Calculated properties

Calculations on In on Hf's site next to Nb on Hf's site in monoclinic HfO2 in P21/c (charge -1, spin 1/2, about C1 symmetry, nucleus: O with 1 Nb at 1.94 Å, 1 Hf at 2.10 Å and 1 In at 2.13 Å, 1.94 Å from the atom with the most spin) with HSE06 hybrid DFT yield a smallest-magnitude principal value of the ¹⁷O hyperfine tensor of -4.12 MHz, a ¹⁷O A-tensor eigenvalue of intermediate magnitude of 6.46 MHz, an oxygen-17 hyperfine interaction tensor eigenvalue farthest from zero of 11.4 MHz and a core-polarisation term of the isotropic ¹⁷O HFCC of 0.06 MHz.

Calculations on N substituting for O paired with interstitial H in wurtzite ZnO (net spin 1 μB at charge +3 and 0 μB at charge +2) with r2SCAN meta-GGA (remark: one charge is never the lowest (negative U); the pair isn't bound at some charges; one charge would lose its carrier to a band; from an extrapolated curve; such barriers missed their lab check, and real ones can be far lower) yield a classical electron capture barrier at charge +3 from the configuration coordinate diagram of 0.11 eV, a nonradiative electron capture barrier in the Marcus approximation, charge state +3 before capture of 0.19 eV and a Marcus-theory energy barrier to hole capture, initial charge +2 of 0.55 eV.

Calculations on an O atom (neighbours Ga at 1.83 Å (which has 4 O), Zn at 1.89 Å (3 O), Zn at 2.06 Å (4 O); 3.32 Å from the defect) at an O vacancy (charge 0; the missing O was bonded to 2 Ga and 1 Zn; nearest metals Ga at 1.2 Å, Ga at 1.5 Å, Zn at 2.7 Å, Ga at 3.5 Å and Zn at 3.6 Å) in amorphous gallium-zinc oxide (2:1 Ga:Zn) with r2SCAN with half a core hole (remark: such values missed their lab check; a learned potential made the glass; includes a lasting rearrangement of the glass) yield an oxygen K-edge absorption threshold shift ΔE relative to the same atom in the absence of the defect of -0.05 eV and a change in oxygen K-edge X-ray absorption centroid energy from that of the same atom without the defect of -0.03 eV.

Calculations on the reaction Si2H6* → 2 SiH3* on Rh(211) precovered with 1.7 hfac per nm² (1.78 nm² cell, hfac: hexafluoroacetylacetonate) with harmonic transition-state theory on optB88-vdW//rev-vdW-DF2 (remark: the same calculation in rev-vdW-DF2 missed its lab check on clean surfaces' barriers; an adsorbed state may be short-lived; only a state on top of the layer, and a chemisorbed one may have been missed; it may split as it lands; the layer has a lower arrangement that the search missed; the layer rearranges into a higher form than its reference, and a lower one may exist; the search may have missed a lower arrangement of the layer; the path may rise further; only an estimate, as no saddle converged) yield a 200 °C forward rate constant, log10(k/s⁻¹) of 8.4, a 300 °C forward rate constant, log10(k/s⁻¹) of 9.0 and a 400 °C forward rate constant, log10(k/s⁻¹) of 9.5.

With HSE06+D3(BJ), we obtain for S on O's site near the interface of amorphous HfO2 on monolayer WS2 (0.7 Å into the amorphous HfO2 from interface 1, at a site bonded to 2 Hf) (remark: one site in one model) a net spin moment, q = +2 of 0.00 μB, a shortest bond length of the S atom, to O, charge state +2 of 1.808 angstrom and a partial charge of the sulfur atom from intrinsic atomic orbitals, charge state +2 of -0.04 e.

Calculations on F⁻ attack on a MoO2(OH)-OMoO2OH cluster representing MoO3 with Mo–O bond rupture in aqueous medium (6 further explicit waters, etchant at 1 mol/L, a path on which the metal first binds the new group) with r2SCAN-D4/SMD//B3LYP-D4 (remark: this method missed its lab check; the change with temperature is unreliable; rough, as its top isn't a saddle; the metal has fewer neighbors than in many solids, so may react far more easily than its film; the metal may hold too few waters; ωB97M-V's barriers on metals are below measured ones; forms with a further bridge, which can be much lower, were left out) yield a log10 of the pseudo-first-order Eyring rate constant per bond in s⁻¹ at 80 °C and 1 mol/L etchant of 8.3.

Calculations on the W monomer at an A step (square microfacet) on Cu(111) with DFT (PBEsol) (remark: the adatom is metastable, as it's lower once it enters or rearranges the surface) yield an adsorption energy difference between the foot of the step and the terrace (step minus terrace, negative if the step is favored) of -1.288 eV.

Calculations on Si-O bond breaking by H2O in the water-solvated Si(OSiH3)(OH)2-OSiH3 cluster model of SiO2 (2 further explicit waters, in pure water, associative path) with r2SCAN-D4/SMD//B3LYP-D4 (remark: this method missed its lab check) yield a ΔG(separated reactants → reactant complex) at 25 °C of 8.8 kJ/mol, a Gibbs free energy change at 25 °C from the separated reactants to transition state 1 (Si-O bond-forming step) of 54.5 kJ/mol, a Gibbs energy change from the separated reactants to the first intermediate (adduct) at 25 °C of 50.6 kJ/mol, a ΔG of the second intermediate vs. separated reactants (adduct, 25 °C) of 75.2 kJ/mol and a ΔG of the product complex vs. separated reactants (25 °C) of 21.0 kJ/mol.

With r2SCAN molecular dynamics, we obtain for one impact of a neutral 50 eV Ar atom on amorphous SiO2 with 1.4 free OH per nm² (incident at 55° from the normal, on a line that passes 1.36 Å from O 3.6 Å below the top and 1.60 Å from O 4.2 Å below the top, slab at 0 K, depths below the host's highest atom, negative above it) (remark: one trajectory, not a mean; a learned potential made the glass) a r(projectile–nearest atom) at t = 26 fs of 2.53 angstrom, a r(projectile–nearest atom) at t = 30.2 fs of 2.52 angstrom, a r(projectile–nearest atom) at t = 55.5 fs of 1.92 angstrom, a r(projectile–nearest atom) at t = 74.7 fs of 1.46 angstrom, a r(projectile–nearest atom) at t = 85.9 fs of 2.00 angstrom and a r(projectile–nearest atom) at t = 301.3 fs of 2.70 angstrom.

Calculations on Ag substituting for one Si atom at a depth of 4.5 Å in Mo/Si-terminated tetragonal MoSi2(110) with rev-vdW-DF2 (remark: this method missed its lab check on pure metals; run without spin, though it may be magnetic) yield an E_f(Ag_Si) with respect to solid Ag and Si of 3.02 eV.

With PBEsol ΔSCF on r2SCAN+rVV10 geometries, we obtain for a Br atom (in Br3Si; bonded to Si, and to Zr of the surface) of reacted SiBr4 (split into Br3Si (on O and Zr) and Br (on Zr)) on bare monoclinic-phase ZrO2 (-111) substrate (coverage 0.75 per nm²) (remark: its lab check passed, but had no case like this; other products may be lower) a Br 3d5/2 core-level binding energy (CLBE, from the surface's pre-adsorption vacuum level, aligned to one measured peak) of 75.74 eV.

With PBE0-D3(BJ)/SMD//B3LYP-D4, we obtain for the wet-etch step in which aqueous OH⁻ and N(CH3)4⁺ together break the Si-N bond of the SiCN model Si(CH2SiH3)(OH)2-NHSiH3 (3 further explicit waters, etchant at 1 mol/L, its parts already together, an alternative to the lowest path found, associative path) (remark: this method missed its lab check; ωB97M-V's Si-N barriers are far below those from measured etch rates) a ΔG‡(25 °C, largest rise from reactants or any earlier minimum) of 71.9 kJ/mol.

With HSE06 on r2SCAN geometries, we obtain for Si3Ge (P-4m2) with Tl on 12.5% of the Ge sites (1.5×10²¹ cm⁻³) (ordered alloy, periodic array of neutral dopants, at the undoped r2SCAN lattice, no spin-orbit coupling) (remark: not checked against measurements) a ΔE on doping of the lowest split VBM level of -0.841 eV, a share of the valence-band-edge spectral weight in the lowest split level of 15 %, a valence band edge shift due to doping (second split component from the bottom) of 0.362 eV and a share of the valence-band-edge spectral weight in the second-lowest split level of 82 %.

Calculations on thermal ALD of NiSi on Ni/Si-terminated NiSi(010) (axes b < a < c) from Ni(CH2CHCH2)2, then SiH2Cl2 (doses: 10 Pa for 2 s then 100 Pa for 10 s, with 5 s purges) with a mean-field microkinetic model on RPBE//rev-vdW-DF2 (worse than guessing on published processes) (remark: this model missed its lab check; growth from the precursor alone may be false; the precursor already loosens a ligand as it lands; the model has no sink for the precursor's carbon, so any that stays limits growth; saturation is unsure, as dense layers rebuild the surface; no growth of NiSi, with solid C favoured; that may be false, as this functional puts deposition too far uphill) yield a net Ni GPC at 100 °C of 0.023 atoms/nm² and a net Si GPC at 100 °C of 0.011 atoms/nm².

Calculations on an Co atom dissolved interstitially in amorphous LaAlO3 (charge +2, mean over cells) with r2SCAN meta-GGA (remark: not checked against measurements; a learned potential made the glass; a lower path may be missing) yield a migration energy barrier to a distance of 10 Å, referenced to the lowest site of 2.42 eV.

Calculations on vanadium substituting for Si paired with interstitial F in 4H-SiC (4H polytype, charge 0, on the Si site with 4 C at 1.89 to 1.90 Å, atom: C with 3 Si at 1.86 to 1.93 Å, 1 V at 1.97 Å and 1 F at 2.28 Å, 2.0 Å from the defect) with HSE06 ΔSCF on r2SCAN geometries (remark: such values missed their lab check) yield a carbon 1s core-electron binding energy minus its value at the same site in the defect-free lattice of 0.02 eV and a C 1s core-level shift with respect to the site-averaged pristine bulk value of -0.01 eV.